Computed values

When one C atom replacing O in the vicinity of the bixbyite-type In2O3(001)/amorphous Al2O3 interface (within non-crystalline Al2O3, 0.4 Å from interface no. 1) is calculated with TASK (remark: one site in one model; a metastable level in HSE06; the defect moves or rebonds away from this site; includes a wider rearrangement of the stack; the same calculation in HSE06 missed its lab check), the (+6/+5) charge-transition level measured from the valence-band top of bixbyite In2O3 is 1.38 eV.